crystal  space group  system  theory  remark  result
ZnFeF$_{4}$  P2/c, no. 13  temperature: 300, grain: 20  Boltzmann equation in r2SCAN+U  without scattering by spins  directionally averaged κ$_{L}$ at 300 K (BTE, r2SCAN+U) 2.70 W/mK; smallest principal value of the lattice thermal conductivity tensor at 300 K from the Boltzmann transport equation with r²SCAN+U 2.53 W/mK; ratio of maximum to minimum directional lattice thermal conductivity at 300 K from the Boltzmann transport equation with r2SCAN+U 1.12; mean phonon thermal conductivity κ$_{ph}$ at 300 K and 20 nm grain size calculated using r2SCAN with a Hubbard U correction 2.18 W/mK
MnZrO$_{3}$  R3c, no. 161  temperature: 300, grain: 20  Boltzmann equation in r2SCAN+U  without scattering by spins  directionally averaged κ$_{L}$ at 300 K (BTE, r2SCAN+U) 7.15 W/mK; smallest principal value of the lattice thermal conductivity tensor at 300 K from the Boltzmann transport equation with r²SCAN+U 6.91 W/mK; ratio of maximum to minimum directional lattice thermal conductivity at 300 K from the Boltzmann transport equation with r2SCAN+U 1.10; mean LTC in 20 nm grains at 300 K from Boltzmann transport calculations using r2SCAN with a Hubbard U correction 3.04 W/mK